Calculated properties

compound, space group, method, result
TaLuBa2O6, Fm-3m, r²SCAN, heat of formation -3.49 eV atom⁻¹
Sn2In2S5, C2/m, r2SCAN+rVV10, elastic stiffness C11 34.6 GPa; elastic stiffness C12 28.4 GPa; elastic stiffness C13 20.8 GPa; elastic stiffness C22 72.7 GPa; elastic stiffness C23 39.7 GPa; elastic stiffness C33 93.5 GPa